{"formula": "unpassivated clean InN(10-10) surface", "case": "reaction GeH4(g) → GeH3* + H* (dissociative adsorption; GeH3 goes to the N atom and H to the In atom) at two top atoms that face each other across a trough (bare In and bare N), lateral cell area of 1.61 nm²", "xc": "RPBE//r2SCAN+rVV10", "remark": "r2SCAN+rVV10 missed its lab check on barriers", "activation energy with respect to the adsorbed reactant [eV]": 0.31, "transition state energy with respect to the isolated reactants [eV]": 0.35, "reverse activation barrier Ea(rev) [eV]": 1.06, "overall energy barrier (largest rise from any state to a later one) [eV]": 0.35}
{"formula": "bare monoclinic HfO2(-111)", "case": "reaction WF5* → WF4* + F* (further dissociation; following WF6 → WF5* + F*; the grafted W is bonded to two O of the surface), 1.31 nm² cell", "xc": "rev-vdW-DF2//r2SCAN+rVV10", "remark": "not checked against measurements; the saddle may be that of another motion", "activation energy [eV]": 0.22, "reverse activation barrier Ea(rev) [eV]": 1.00, "overall energy barrier (largest rise from any state to a later one) [eV]": 0.22}
{"formula": "Ge(111):H (1 H per top Ge)", "case": "etch step (*Ge)GeH2(OH) + HF(g) → *GeH + GeH2F(OH)(g) (HF breaking the last Ge-Ge back bond), 1.25 nm² slab model", "xc": "RPBE//r2SCAN+rVV10", "remark": "r2SCAN+rVV10 missed its lab check on barriers", "reaction barrier measured from the adsorbed initial state [eV]": 1.98, "barrier height relative to the separated reactants [eV]": 1.69, "reverse barrier from the adsorbed products [eV]": 1.76}
{"formula": "α-cristobalite SiO2(101) at a hydroxyl coverage of 4.9 nm⁻² (one OH per silanol Si)", "case": "reaction O-InMe2* + N2O → O-InMe(OMe)* + N2 (oxidant's insertion; following O-H* + InMe3 → O-InMe2* + CH4; the grafted In is bonded to one O and one OH of the surface), lateral cell size 1.63 nm²", "xc": "RPBE//r2SCAN+rVV10", "remark": "not checked against measurements", "ΔE‡ relative to the adsorbed reactants [eV]": 2.00, "ETS relative to the separated reactants [eV]": 2.15, "reverse barrier from the adsorbed products [eV]": 4.41, "overall activation energy (maximum energy increase from any state to any later state, including desorption) [eV]": 2.15}
{"formula": "H-terminated Si(100)-(2×1) with one H per dimer atom", "case": "reaction Si-H* + Al(OMe)3 → Si-Al(OMe)2* + MeOH (ligand exchange on a hydrogen-ended surface), lateral cell size 1.18 nm²", "xc": "HSE06-D3(BJ)//r2SCAN+rVV10 with a ωB97M-V cluster correction", "remark": "not checked against measurements", "ΔE‡ relative to the adsorbed reactants [eV]": 1.13, "ETS relative to the separated reactants [eV]": 0.50, "reverse barrier from the adsorbed products [eV]": 1.07, "overall activation energy (maximum energy increase from any state to any later state, including desorption) [eV]": 1.25}
{"formula": "otherwise H-covered Ge(001)-2×1", "case": "reaction Si3H8(g) → SiH(SiH3)2* + H* (dissociative adsorption; SiH(SiH3)2 goes to the Ge atom and H to the Sn atom) at the two atoms of one dimer (bare Ge and bare Sn), 2.56 nm² cell", "xc": "HSE06-D3(BJ)//r2SCAN+rVV10", "remark": "r2SCAN+rVV10 missed its lab check on barriers; a lower path may exist", "activation energy with respect to the adsorbed reactant [eV]": 0.90, "transition state energy with respect to the isolated reactants [eV]": 0.04, "reverse activation barrier Ea(rev) [eV]": 1.98, "overall energy barrier (largest rise from any state to a later one) [eV]": 0.90}
{"formula": "surface-fluorinated α-Al2O3(0001), 10.2 F nm⁻²", "case": "ligand transfer F* + Al(C2H5)3 → C2H5* + AlF(C2H5)2, which hands C2H5 to a top Al atom (originally bonded to 2 O and 2 F), A = 1.37 nm² per surface cell", "xc": "rev-vdW-DF2//r2SCAN+rVV10", "remark": "r2SCAN+rVV10 missed its lab check on barriers; a higher saddle may lie on the way; the starting site has a lower form", "reaction barrier with respect to the adsorbed reactant [eV]": 0.04, "TS energy relative to separated reactants [eV]": -1.13, "reverse barrier from the adsorbed products [eV]": 0.33}
{"formula": "bare GaAs(110)", "case": "etch step *GaCl2 + Cl2(g) → *GaCl2-Cl + Cl (on 1 As), where Cl is shared with Ga (Cl2 splitting its Cl-Cl bond; once the site has reacted with 2 Cl2), 1.35 nm² cell", "xc": "rev-vdW-DF2//r2SCAN+rVV10", "remark": "not checked against measurements; a barrierless path may exist; a higher saddle may lie on the way; a lower path may exist; the molecule first splits at other atoms; the saddle covers only a later part of the step", "kinetic barrier from the starting point of the reaction pathway [eV]": 0.22, "barrier height relative to the separated reactants [eV]": -2.93}
{"formula": "β-Si3N4(0001) with a NH2 coverage of 6.0 nm⁻² and a NH coverage of 6.0 nm⁻²", "case": "etch step (*N)2(*NH)SiF + HCl(g) → (*N)(*NH)SiClF + *NH (HCl breaking the Si-N back bond (to *N)), A = 1.50 nm² per surface cell", "xc": "HSE06-D3(BJ)//r2SCAN+rVV10", "remark": "r2SCAN+rVV10 missed its lab check on barriers; a higher saddle may lie on the way; the saddle covers only a later part of the step", "reaction barrier with respect to the adsorbed reactant [eV]": 2.70, "TS energy relative to separated reactants [eV]": 1.57}
{"formula": "amorphous As2Se3", "case": "reaction As-As + H2 → As-H + H-As of one molecule with one As-As bond, at the bond with the lowest transition state found", "xc": "r2SCAN+rVV10", "remark": "barely checked against measurements; a learned potential made the glass; probably about 0.2 eV too low, to judge by coupled cluster on molecules", "transition-state energy above the molecule's lowest state beside the bond [eV]": 1.62}
{"formula": "clean rutile SnO2(110) surface", "case": "ligand transfer O* + MoF6 → O-MoF5* + F*, which hands F to a top Sn atom (originally bonded to 5 O), A = 1.29 nm² per surface cell", "xc": "ωB97M-V//r2SCAN+rVV10", "remark": "not checked against measurements; a higher saddle may lie on the way; sensitive to the slab's thickness; the saddle may be that of another motion", "reaction barrier with respect to the adsorbed reactant [eV]": 0.03, "TS energy relative to separated reactants [eV]": -1.72, "barrier height for the reverse reaction [eV]": 0.38, "overall barrier (largest rise from any state to a later one) [eV]": 0.03}
{"formula": "HfF4(100)", "case": "ligand transfer F* + Si(CH3)3(NMe2) → NMe2* + SiF(CH3)3, which hands NMe2 to a top Hf atom (originally bonded to 6 F), A = 1.52 nm² per surface cell", "xc": "rev-vdW-DF2//r2SCAN+rVV10", "remark": "r2SCAN+rVV10 missed its lab check on barriers; a lower path may exist", "reaction barrier with respect to the adsorbed reactant [eV]": 1.37, "TS energy relative to separated reactants [eV]": -0.09, "reverse barrier from the adsorbed products [eV]": 0.77, "overall energy barrier, desorption included (largest energy rise from any state to any later state) [eV]": 1.37}
{"formula": "hydroxylated bixbyite In2O3(111), with 3.4 bridging OH per nm²", "case": "reaction O-H* + O-GaEt2* → (O)2GaEt* + C2H6 (later ligand exchange; following O-H* + GaEt3 → O-GaEt2* + C2H6; the grafted Ga is bonded to one O and one OH of the surface), 1.78 nm² cell", "xc": "RPBE//r2SCAN+rVV10", "remark": "r2SCAN+rVV10 missed its lab check on barriers; a lower path may exist", "activation energy [eV]": 1.49, "reverse barrier from the adsorbed products [eV]": 1.40}
{"formula": "Cl/Si0.5Ge0.5(100)-(2×1) at a coverage of one Cl on each dimer atom", "case": "etch step (*Si)2(*SiCl)GeCl + HCl(g) → (*Si)(*SiCl)GeCl2 + *SiH (HCl breaking the Ge-Si back bond), Ge center, neighbors before reaction Cl (2.16 Å), Si (2.40 Å), Si (2.41 Å) and Si (2.46 Å), scission of the 2.41 Å bond, 1.22 nm² cell", "xc": "HSE06-D3(BJ)//r2SCAN+rVV10", "remark": "r2SCAN+rVV10 missed its lab check on barriers; a lower path may exist; one random arrangement of the alloy", "reaction barrier measured from the adsorbed initial state [eV]": 2.04, "barrier height relative to the separated reactants [eV]": 1.87, "backward barrier [eV]": 1.50, "overall energy barrier (largest rise from any state to a later one) [eV]": 2.04}
{"formula": "H-covered 4H-SiC(0001) with bilayer steps, apart from the reacting sites", "case": "reaction CH3* + H* → CH2* + H2(g) (elimination from an adsorbed fragment; the group's H leaves with the other site's H) at two neighbouring atoms of a step's edge (C-CH3 and C-H), lateral cell area of 2.62 nm²", "xc": "r2SCAN+rVV10", "remark": "not checked against measurements; a lower path may exist; the saddle may be that of another motion", "activation energy [eV]": 4.12, "reverse barrier from the adsorbed products [eV]": 0.28}
{"formula": "AlN(10-10) with adsorbed OH (one per top Al) and H (one per top N)", "case": "reaction O-H* + SiH3(NiPr2) → O-SiH3* + HNiPr2 (first ligand exchange), lateral cell area of 0.93 nm²", "xc": "rev-vdW-DF2//r2SCAN+rVV10", "remark": "r2SCAN+rVV10 missed its lab check on barriers; the saddle may be that of another motion", "activation energy with respect to the adsorbed reactant [eV]": 0.68, "transition state energy with respect to the isolated reactants [eV]": 0.11, "reverse barrier from the adsorbed products [eV]": 1.41, "overall activation energy, largest rise from any state to a later one, with desorption included [eV]": 0.68}
{"formula": "hydroxylated monoclinic ZrO2(-111) surface with a bridging OH density of 4.5 nm⁻²", "case": "reaction O-H* + Ta(NtBu)(NEt2)3 → O-Ta(NtBu)(NEt2)2* + HNEt2 (first ligand exchange), lateral cell area of 1.33 nm²", "xc": "ωB97M-V//r2SCAN+rVV10", "remark": "r2SCAN+rVV10 missed its lab check on barriers; a barrierless path may exist", "activation energy with respect to the adsorbed reactant [eV]": 0.04, "transition state energy with respect to the isolated reactants [eV]": -1.68, "reverse barrier from the adsorbed products [eV]": 1.14, "overall activation energy, largest rise from any state to a later one, with desorption included [eV]": 0.48}
{"formula": "amorphous-phase Zr2Al2O7", "case": "reaction Al-O + H2 → Al-H + H-O of one molecule with one Al-O bond, at a representative 1.73 Å Al–O bond, with the attacked Al coordinated by 4 O, and the leaving O by 2 Al and 1 Zr at 117° and 130° to that bond", "xc": "rev-vdW-DF2 on r2SCAN+rVV10 geometries", "remark": "barely checked against measurements; a learned potential made the glass; other bonds change too; probably about 0.2 eV too low, to judge by coupled cluster on molecules; the search is unsure in glasses with a metal; includes the molecule's move from another atom, where it may react more easily; the attacked bond doesn't fully break", "transition-state energy above the molecule's lowest state beside the bond [eV]": 0.96}
{"formula": "H-saturated diamond(111) surface with each top C bearing one H", "case": "etch step (*C)3CH + Br(g) → (*C)3C• + HBr(g) (Br• taking H), A = 0.88 nm² per surface cell", "xc": "rev-vdW-DF2//r2SCAN+rVV10", "remark": "r2SCAN+rVV10 missed its lab check on barriers; no saddle was found; semilocal DFT tends to lower or remove radicals' barriers; the gas has taken charge in one state, which semilocal DFT tends to put too low", "reaction barrier with respect to the adsorbed reactant [eV]": 1.51}
{"formula": "otherwise clean InAs(110)", "case": "reaction In(CH3)2* → InCH3* + CH3* (decomposition of an adsorbed fragment; the group's CH3 moves to a surface In atom that is three or more bonds from its site, and its In atom bonds to a surface In atom that is bonded to its site) at two bonded surface atoms (In-CH3 and As-In(CH3)2), 1.57 nm² cell", "xc": "rev-vdW-DF2//r2SCAN+rVV10", "remark": "r2SCAN+rVV10 missed its lab check on barriers", "activation energy [eV]": 0.58, "reverse activation barrier Ea(rev) [eV]": 0.29}
{"formula": "amorphous-phase ZrSiO4", "case": "reaction Si-O + NH3 → Si-NH2 + H-O of one molecule with one Si-O bond, for one 1.67 Å Si–O bond chosen for a low-energy transition state, attacked Si bonded to 4 O, leaving O bonded to 1 Si and 2 Zr at 98° and 105° to that bond", "xc": "rev-vdW-DF2 on r2SCAN+rVV10 geometries", "remark": "barely checked against measurements; a learned potential made the glass; other bonds change too; probably about 0.2 eV too low, to judge by coupled cluster on molecules; the search is unsure in glasses with a metal; includes the molecule's move from another atom, where it may react more easily; a higher saddle may lie on the way", "transition-state energy above the molecule's lowest state beside the bond [eV]": 1.28}